Simulation summary

[PBE] CaZrO₃ in #99, in the unit cell of PbZrO₃ (remark: without LO-TO splitting): top zone-centre optical mode = 561 cm⁻¹